Simulation summary

Calculations on tetragonal RaB₂S₄ in No. 97 with HSE yield a computed lowest direct bandgap of 3.80 eV.
Calculations on SrGa2ThO6 in R3 with r²SCAN yield an average volume per atom of 12 Å3/atom.
With GGA-PBEsol, we obtain for rhombohedral lanthanum silver aluminum germanide (LaAgAl₄Ge₂) in No. 166 a line resistivity at 8 nm linewidth and 300 K (square cross-section) of 33.1 μΩ cm.
Calculations on tetragonal RbBF₄ (rubidium tetrafluoroborate) in No. 121 with r²SCAN yield a high-frequency dielectric constant ε∞ of 1.73.
Calculations on monoclinic titanium tantalum selenide (TiTaSe₄) in No. 10 with r²SCAN yield a spin polarization of the current (negative for minority spin) of 0.0 %, a smallest principal plasma frequency of 1.26 eV, an intraband plasma frequency maximised over crystal directions of 4.44 eV, a ρ × λ of 21.3 10⁻¹⁶ Ω m², a resistivity × electron MFP, best axis of 13.7 10⁻¹⁶ Ω m² and a ρλ along the worst axis of 160.4 10⁻¹⁶ Ω m².
With r²SCAN, we obtain for tetragonal lithium iron antimonide (Li₄FeSb₂) in No. 129 a theoretical density of 4.13 g cm⁻³, an energy relative to competing phases of 85 meV per atom and an E_coh of 2.78 eV per atom.
With r2SCAN's bands fitted to HSE06's (with spin-orbit coupling), we obtain for Pd2ICl3 in P1 (temperature: 300, bands: hse06, carriers: holes, doping: 19) a band gap used in the calculation (HSE06 with spin-orbit coupling) of 1.33 eV.
Calculations on cubic Laves phase CaPt₂ with phonons alone in r2SCAN, at 300 K yield an electronic mean free path ℓ at T = 300 K of 5.2 nm.
Calculations on monoclinic niobium palladium telluride (Nb₂Pd₅Te₅) in No. 5 with r2SCAN+rVV10 yield a computed lowest direct bandgap of 0.54 eV.
Calculations on monoclinic CaCdB₈O₁₄ in No. 6 with at 0 K, r2SCAN yield a largest component of the clamped Pockels tensor of 2.87 pm/V, a clamped n³r along the optimal direction of 16.3 pm/V and a max. n³r^S/ε (ε parallel to the field) of 1.37 pm/V.
With r²SCAN, we obtain for Cs10Zr5AsF27 in Cm a magnetic moment of 0.0 μB/atom.
With r2SCAN+rVV10, we obtain for half-Heusler LiMgBi a theoretical density of 5.18 g cm⁻³, an energy relative to competing phases of -78 meV per atom and an E_coh of 2.52 eV per atom.